CaBi2O6 (space group P-31m), temperature: 300, carriers: electrons, doping: 19 by r2SCAN meta-GGA -> electron drift mobility along the second-best axis at room temperature from AMSET 83 cm²/Vs, relative contribution of polar optical phonons to electron scattering in the pure crystal at room temperature 97 %, electron POP scattering rate at room temperature (undoped crystal) 55.7 per ps, μ_e (n = 10¹⁹ cm⁻³, 300 K, AMSET) 76 cm²/Vs, electrical conductivity at an electron concentration of 10¹⁹ cm⁻³ and 300 K (AMSET) 122 S/cm, AMSET-calculated best-axis power factor (PF) at room temperature, maximized over electron concentration 4.0 μW/(cm K²)